Crystal  Symmetry  System  Functional  Remark  Result
cubic Ba₂ZrSnO₆ (barium zirconium tin oxide)  Fm-3m, No. 225  -  CHGNet 0.3.0 (machine-learned potential)  doubtful  energy of mixing from BaZrO3 and BaSnO3 in the I4/mcm structure -34.26 meV/atom
orthorhombic VPd intermetallic  Pnma, No. 62  (110)-oriented surface, 3.9 Å film  SevenNet-l3i5 (machine-learned potential)  -  surface energy 1.56 J/m2
orthorhombic CaFe₂Al₃ intermetallic  Cmcm, No. 63  neutral antisite aluminum on the iron sublattice, 24-atom cell  WC  -  density of states within about 0.4 eV of the Fermi level 0.634 states/eV per atom; spin polarisation near the Fermi level -21.18 %; net spin moment of the cell 9.987 μB; largest spin moment on one atom 1.812 μB
orthorhombic Y₃RhPd₂InSn₂ (010) surface  Amm2, No. 38  6.6 Å film  SOGGA  doubtful  density of states within about 0.2 eV of the Fermi level 0.579 states/eV per atom